We ran GGA-PBEsol on 6H-SiC (P63mc) (+0.8% biaxial strain in the (11-20) plane) and found that its strain perpendicular to the (112̄0) plane is -0.263 %.

We ran GGA-PBEsol on niccolite (nickel arsenide) (+1% biaxial strain in the (11-20) plane) and found that its strain perpendicular to the (112̄0) plane is -1.187 %.